First-principles data

rev-vdW-DF2 run on Al(CH₂CHCH₂)I adsorbed on the Al/Rh-terminated RhAl(110) surface (remark: this method missed its lab check) finished: formation energy relative to Al(s), CH₄(g), HI(g) and H₂(g) = -0.16 eV
collision-limit rate theory on r2SCAN-D4//ωB97X-D3(BJ) run on the gas-phase ligand exchange Ga(C2H5)3 + Al(CH3)3 → Ga(C2H5)2(CH3) + Al(C2H5)(CH3)2 (remark: not checked against measurements; no saddle was found, and the real rate may be far lower) finished: upper-bound log₁₀[k∞(100 °C)/(cm³ molec⁻¹ s⁻¹)] = -9.5, upper-bound log₁₀[k∞(200 °C)/(cm³ molec⁻¹ s⁻¹)] = -9.5, upper-bound log₁₀[k∞(300 °C)/(cm³ molec⁻¹ s⁻¹)] = -9.4, upper-bound log₁₀[k∞(400 °C)/(cm³ molec⁻¹ s⁻¹)] = -9.4
r2SCAN run on NiSi [Pnma], Mn on Ni's site, rich limits set by the pure elements or spontaneous vacancies, ignoring other compounds (remark: not checked against measurements) finished: E_sol(Mn), Ni-rich, μ_Mn = E_bulk(Mn) = 0.66 eV, E_sol(Mn), Si-rich, μ_Mn = E_bulk(Mn) = -0.29 eV
scalar-relativistic r2SCAN run on an isolated pair of neutral Rh and Te atoms, lowest electronic state found, the interaction energy over the bare nuclei's repulsion (remark: not checked against measurements) finished: screening function χ at an internuclear separation of 0.35 Å = 0.0922, screening function χ at an internuclear separation of 0.4 Å = 0.0727, screening function χ at an internuclear separation of 0.45 Å = 0.0592, screening function χ at an internuclear separation of 0.5 Å = 0.0489, screening function χ at an internuclear separation of 0.6 Å = 0.0335, screening function χ at an internuclear separation of 0.7 Å = 0.0225
r2SCAN run on R3m-structured InGaZnO₄ with 7.7×10²⁰ Ti atoms per cubic centimeter in place of 6.25% of its Ga atoms, Ga and Zn ordered into separate layers, periodic impurities in the neutral charge state, lattice vectors from r2SCAN before doping, SOC off (remark: the same calculation in HSE06 missed its lab check) finished: Burstein–Moss shift of the undoped host at the same electron concentration in the rigid-band approximation = 1.005 eV, m*_opt (undoped host, rigid bands, same electron concentration) = 0.391 mₑ, unscreened plasma frequency ħω_p (rigid-band model of the undoped host, same electron density) = 1.64 eV
transition-state theory on HSE06-D3(BJ)//r2SCAN+rVV10 run on H-terminated Ge(100)-(2×1), one H per surface dimer atom, GeCl4 adsorbed, 1.28 nm² supercell (remark: not checked against measurements) finished: log10 k_des (k_des in s⁻¹) for desorption of the intact molecule at 150 °C = 10.7, log10 k_des (k_des in s⁻¹) for desorption of the intact molecule at 250 °C = 11.7, log10 k_des (k_des in s⁻¹) for desorption of the intact molecule at 350 °C = 12.3, log10 k_des (k_des in s⁻¹) for desorption of the intact molecule at 450 °C = 12.8
transition-state theory on ωB97M-V//r2SCAN+rVV10 run on a-SiO₂ with a surface OH coverage of 4.1 per nm², Si2Cl6 adsorbed on a full inhibitor layer of (dimethylamino)trimethylsilane (bound by SiMe3(NMe2) + H* → SiC3H9* + C2H7N; 2.8 per nm²), less one molecule per cell,, A = 1.45 nm², P = 10 Pa (remark: not checked against measurements; one patch of a glass that a learned potential made; the slab has a lower form; with estimated vibrations) finished: log10 θeq of the intact molecule at 400 °C, neglecting reactions = -8.9
rev-vdW-DF2 run on star-C4 adsorbed on Ru(10-15), star-C4: three bare carbon atoms around a fourth finished: total net Bader charge summed over the adsorbate atoms = -1.46 e, work function shift on adsorption at 1 adsorbate per 1.35 nm² = 0.16 eV, highest adsorbate normal-mode frequency (harmonic approximation) = 1158 cm^-1